At the PBE0-D3(BJ)/SMD//B3LYP-D4 level, the aqueous oxidation of the Si-H bond of Si(GeH₃)₃-H (a SiGe cluster model) by H₂O₂ with HCl (one-step oxidation mechanism, with 3 additional explicit waters, etchant as a preformed complex at 1 M) (remark: this method missed its lab check) shows a Gibbs energy of the reactant complex relative to the separated reactants (25 °C) of 22.3 kJ/mol, a Gibbs energy of the transition state relative to the separated reactants (Si-O forms, H-O forms, Si-H breaks, O-O breaks and H transfer, 25 °C) of 115.4 kJ/mol and a Gibbs energy of the product complex relative to the separated reactants (25 °C) of -393.6 kJ/mol.